Simulation summary

adsorbate-free Ge(001)-(2×1), reaction SiH4(g) → SiH3* + H* (dissociative adsorption; SiH3 goes to the Ge atom and H to the Ga atom) at the two atoms of one dimer (bare Ge and bare Ga), surface cell area 2.56 nm² by HSE06-D3(BJ)//r2SCAN+rVV10 (remark: r2SCAN+rVV10 missed its lab check on barriers) -> energy barrier measured from the adsorbed state 0.78 eV, ETS relative to separated reactants 0.35 eV, reverse barrier height Eb,rev 1.42 eV, overall kinetic barrier (largest cumulative energy climb between any state and a later one) 0.78 eV
a-SiO2 surface, OH coverage 4.1 nm⁻², etch step (*O)3Si(OH) + HF(g) + NH3(g) → (*O)3SiF + H2O(g) + NH3(g) (HF replacing OH, with NH3 as the proton's relay), starting geometry around one Si atom: Si-O bonds of 1.60, 1.63, 1.64 and 1.64 Å, in a cell of 1.45 nm² by ωB97M-V//r2SCAN+rVV10 (remark: r2SCAN+rVV10 missed its lab check on barriers; a higher saddle may lie on the way; one patch of a glass that a learned potential made; one site of one small amorphous model; the surface is metastable, as it has a lower form) -> energy barrier from the adsorbed state 0.87 eV, transition state energy with respect to the separated reactants -0.75 eV, backward barrier from an intermediate 0.37 eV, overall barrier including desorption (largest rise from any state to a later one) 1.38 eV
Si(111) with a monolayer of H (one on each outermost Si atom), etch step (*Si)SiI3 + HF(g) + H2O(g) → *SiH + H2O(g) + SiI3F(g) (HF breaking the last Si-Si back bond, with H2O as the proton's relay), 1.15 nm² supercell by r2SCAN+rVV10 (remark: this method missed its lab check on barriers; the saddle covers only part of the step) -> activation energy Ea with respect to the adsorbed reactant state 1.92 eV, TS energy relative to isolated reactants 1.08 eV, reverse activation barrier with respect to the adsorbed final state 2.52 eV
amorphous SiCN:H with a hydrogen content of 21 at.% (simulation cell Si46N32C26H28), reaction Si-N + H2O → Si-OH + H-N of one molecule with one Si-N bond, mean from a sample of 3 typical bonds by r2SCAN+rVV10 (remark: barely checked against measurements; the glass is a bond-switching model; this glass's gap and easiest reactions may be those of defects; probably about 0.2 eV too low, to judge by coupled cluster on molecules; many such bonds gave no path; at some sites the attacked bond doesn't fully break; at some sites a higher saddle may lie on the way; at some sites it includes the molecule's move from another atom, where it may react more easily) -> reaction barrier measured from the molecule's most stable state beside the bond 1.79 eV
clean copper (111) surface, reaction imidazole → C3H3N2* + H* (by C-H scission), 0.88 nm² surface unit cell by optB88-vdW//r2SCAN+rVV10 (remark: r2SCAN+rVV10 missed its lab check on barriers) -> reaction barrier from the adsorbed state 1.29 eV, ETS relative to the separated reactants 0.42 eV
amorphous Ta2O5 surface bearing 4.7 OH groups per nm², reaction C3H9OSi* + H* → C3H10OSi at a full inhibitor layer of (dimethylamino)trimethylsilane (bound by SiMe3(NMe2) + H* → SiC3H9* + C2H7N; 3.9 per nm²), 1.27 nm² surface unit cell by optB88-vdW//r2SCAN+rVV10 (remark: r2SCAN+rVV10 missed its lab check on layers' densities and losses; one patch of a glass that a learned potential made; the slab has a lower form) -> reaction barrier 1.14 eV, reaction energy excluding product desorption 0.50 eV, energy change of reaction, with the gaseous product released from the surface 1.63 eV, desorption energy of the gaseous by-product 1.13 eV
clean molybdenum (110) surface, reaction RuCpEt(CO)2 → Ru(C5H5)(CO)2* + Et* (RuCpEt(CO)2 = dicarbonyl(cyclopentadienyl)(ethyl)ruthenium), 1.12 nm² surface unit cell by optB88-vdW//r2SCAN+rVV10 (remark: r2SCAN+rVV10 missed its lab check on barriers) -> reaction barrier from the adsorbed state 0.51 eV, ETS relative to the separated reactants -3.18 eV
clean InP (110), reaction Zn(CH3)2(g) → ZnCH3* + CH3* (dissociative adsorption; ZnCH3 goes to the P atom and CH3 to the In atom) at two top atoms that surface each other across a trough (bare In and bare P), surface cell area 1.47 nm² by rev-vdW-DF2//r2SCAN+rVV10 (remark: r2SCAN+rVV10 missed its lab check on barriers) -> energy barrier measured from the adsorbed state 0.13 eV, ETS relative to separated reactants -0.50 eV, reverse barrier height Eb,rev 0.16 eV, overall kinetic barrier (largest cumulative energy climb between any state and a later one) 0.13 eV
amorphous WO3 with 4.1 OH/nm² (model of the native oxide on W), reaction O-H* + HfCp2Me2 → O-Hf(C5H5)2Me* + CH4 (HfCp2Me2 = bis(cyclopentadienyl)dimethylhafnium), 1.46 nm² surface unit cell by optB88-vdW//r2SCAN+rVV10 (remark: r2SCAN+rVV10 missed its lab check on barriers; a lower path may exist; one patch of a glass that a learned potential made) -> reaction barrier from the adsorbed state 0.18 eV, ETS relative to the separated reactants -0.93 eV
Si3N4(0001) (β phase) covered by NH2 at 6.0 per nm² and NH at 6.0 per nm², etch step (*N)2(*NH)Si(NH2) + H2O(g) → (*N)(*NH)Si(NH2)(OH) + *NH (H2O breaking the Si-N back bond (to *N)), surface unit cell of 1.50 nm² by rev-vdW-DF2//r2SCAN+rVV10 (remark: r2SCAN+rVV10 missed its lab check on barriers; the saddle may be that of another motion) -> energy barrier from the adsorbed state 2.13 eV, transition state energy with respect to the separated reactants 1.69 eV, transition-state energy relative to the final state, ETS − EFS 0.62 eV
hydrogen-passivated (2×1) reconstruction of the germanium (001) surface, outside the reaction site, reaction SiH2CH3* → SiH* + CH4(g) (elimination from an adsorbed fragment; the group's CH3 leaves with one of its own H atoms) at the two atoms of one dimer (Ge-SiH2CH3 and Ge-H), surface cell area 2.56 nm² by RPBE//r2SCAN+rVV10 (remark: not checked against measurements) -> energy barrier measured from the start of the path 2.71 eV, Eb,rev referenced to the adsorbed products 1.29 eV, overall energy barrier including desorption (largest rise from any state to a later one) 2.79 eV
bare TiN(100), reaction ZnEt2 → C4H9Zn* + H* (by C-H scission, with the H going to the surface's N; ZnEt2 = diethylzinc), 1.16 nm² cell by optB88-vdW//r2SCAN+rVV10 (remark: r2SCAN+rVV10 missed its lab check on barriers) -> reaction barrier from the adsorbed state 1.40 eV, ETS relative to the separated reactants 0.36 eV
hydroxylated rutile SnO2(110) with terminal OH at 4.7 nm⁻² and bridging OH at 4.7 nm⁻², reaction (O)2Sn(NMe2)2* + H2O → (O)2Sn(NMe2)(OH)* + HNMe2 (co-reactant's ligand exchange; following O-H* + Sn(NMe2)4 → O-Sn(NMe2)3* + HNMe2 and then O-H* + O-Sn(NMe2)3* → (O)2Sn(NMe2)2* + HNMe2; the grafted Sn is bonded to two O of the surface), surface cell area 1.29 nm² by RPBE//r2SCAN+rVV10 (remark: r2SCAN+rVV10 missed its lab check on barriers; a lower path may exist; sensitive to the slab's thickness; the starting fragment isn't quite the equation's) -> energy barrier measured from the adsorbed state 0.53 eV, ETS relative to separated reactants 0.31 eV, Eb,rev referenced to the adsorbed products 0.76 eV, overall energy barrier including desorption (largest rise from any state to a later one) 0.53 eV
fluorinated alpha-Al2O3(0001), 15.3 F/nm², ligand transfer F* + SiHCl(CH3)2 → Cl* + SiHF(CH3)2, which hands Cl to a top Al atom (originally bonded to 3 O and 3 F), surface unit cell of 1.37 nm² by ωB97M-V//r2SCAN+rVV10 (remark: r2SCAN+rVV10 missed its lab check on barriers; a surface atom is also pulled from its site) -> energy barrier from the adsorbed state 2.71 eV, transition state energy with respect to the separated reactants 2.40 eV, reverse barrier height referenced to the adsorbed products 0.97 eV, overall barrier including desorption (largest rise from any state to a later one) 2.71 eV
(01-12) surface of α-AlF3 at its hexacoordinate site, ligand transfer F* + BCl3 → Cl* + BFCl2, which hands Cl to a top Al atom (originally bonded to 6 F; already with 2 Cl in place of as many F), surface unit cell of 1.92 nm² by rev-vdW-DF2//r2SCAN+rVV10 (remark: r2SCAN+rVV10 missed its lab check on barriers; a higher saddle may lie on the way; the barrier may be largely the molecule's release from another site) -> energy barrier from the adsorbed state 2.56 eV, transition state energy with respect to the separated reactants 1.72 eV, reverse barrier height referenced to the adsorbed products 0.14 eV
amorphous HfO2 surface bearing 6.7 OH groups per nm², reaction O-H* + RuCpEt(CO)2 → O-Ru(C5H5)(CO)2* + C2H6 (RuCpEt(CO)2 = dicarbonyl(cyclopentadienyl)(ethyl)ruthenium), 1.19 nm² surface unit cell by rev-vdW-DF2//r2SCAN+rVV10 (remark: r2SCAN+rVV10 missed its lab check on barriers; one patch of a glass that a learned potential made) -> reaction barrier from the adsorbed state 1.66 eV, ETS relative to the separated reactants 0.80 eV
otherwise clean Si(001)-2×1, with one As atom in the nearest like top site that isn't bonded to the site, reaction H* + H* → H2(g) (recombinative desorption) at the two atoms of one dimer (Si-H and Si-H), 2.36 nm² cell by HSE06-D3(BJ)//r2SCAN+rVV10 (remark: r2SCAN+rVV10 missed its lab check on barriers) -> activation energy Ea 2.54 eV, Eb,rev referenced to the adsorbed products 0.52 eV
bare rutile TiO2(110), etch step PF3(g) → F (on 1 Ti) + PF2 (on 1 O and 1 Ti) (PF3 breaking its P-F bond), 1.15 nm² cell by rev-vdW-DF2//r2SCAN+rVV10 (remark: not checked against measurements; sensitive to the slab's thickness) -> energy barrier from the adsorbed state 0.82 eV, transition state energy with respect to the separated reactants 0.34 eV, transition-state energy relative to the final state, ETS − EFS 1.80 eV, overall barrier height, max(Ej − Ei) for state j after state i 0.82 eV
hydroxylated hexagonal-phase La2O3 (0001) (OH coverage = 10.0 nm⁻²), reaction O-H* + O-HfCl3* → (O)2HfCl2* + HCl (later ligand exchange; following O-H* + HfCl4 → O-HfCl3* + HCl; the grafted Hf is bonded to one O and two OH of the surface), surface cell area 1.20 nm² by ωB97M-V//r2SCAN+rVV10 (remark: r2SCAN+rVV10 missed its lab check on barriers; a lower path may exist; the saddle may be that of another motion) -> activation energy Ea 1.94 eV, Eb,rev referenced to the adsorbed products 0.07 eV, overall energy barrier including desorption (largest rise from any state to a later one) 2.31 eV
bare W(110), reaction C6H6N* + NH3 → aniline + NH2* at a full inhibitor layer of aniline (bound by aniline → C6H6N* + ½ H2; 2.0 per nm²), 1.48 nm² cell by r2SCAN+rVV10 (remark: this method missed its lab check on layers' densities and losses; a higher saddle may lie on the way; the reference surface relaxed to a lower form) -> reaction barrier from the adsorbed state 0.61 eV, ETS relative to the separated reactants -0.17 eV
fluorinated β-Ga2O3(010) with 11.6 F/nm², ligand transfer F* + TiCl4 → Cl* + TiFCl3, which hands Cl to a top Ga atom (originally bonded to 3 F and 2 O; already with 1 Cl in place of as many F), surface unit cell of 1.37 nm² by HSE06-D3(BJ)//r2SCAN+rVV10 (remark: r2SCAN+rVV10 missed its lab check on barriers; a higher saddle may lie on the way; a lower path may exist; the surface is metastable, as it has a lower form) -> energy barrier from the adsorbed state 0.77 eV, transition state energy with respect to the separated reactants -0.53 eV, reverse barrier height referenced to the adsorbed products 0.79 eV
clean GaN (11-20), reaction Zn (adatom) + Ga (top layer) → Zn (top layer) + Ga (adatom) (an adatom's exchange into the top layer), surface cell area 1.14 nm² by ωB97M-V//r2SCAN+rVV10 (remark: not checked against measurements) -> activation energy Ea 1.90 eV, reverse barrier height Eb,rev 1.69 eV
hydrogen-covered silicon (001)-2×1 surface with a single subsurface carbon atom immediately under the reacting site, reaction Ge2H6(g) + H* → GeH3* + GeH4(g) (exchange with a surface group; the molecule's Ge atom gives one of its own H atoms to the leaving group, and takes the surface's) at a surface Si atom, surface cell area 2.36 nm² by HSE06-D3(BJ)//r2SCAN+rVV10 (remark: not checked against measurements) -> energy barrier measured from the adsorbed state 1.66 eV, ETS relative to separated reactants 1.14 eV, Eb,rev referenced to the adsorbed products 1.60 eV, overall energy barrier including desorption (largest rise from any state to a later one) 1.66 eV
adsorbate-free Si(001)-(2×1), reaction C2H2(g) → C2H2* (addition to dangling bonds; one C atom bonds to each site) at the two atoms of one dimer (bare Ge and bare Ge), surface cell area 2.36 nm² by rev-vdW-DF2//r2SCAN+rVV10 (remark: r2SCAN+rVV10 missed its lab check on barriers) -> energy barrier measured from the adsorbed state 0.23 eV, ETS relative to separated reactants -0.29 eV, reverse barrier height Eb,rev 1.39 eV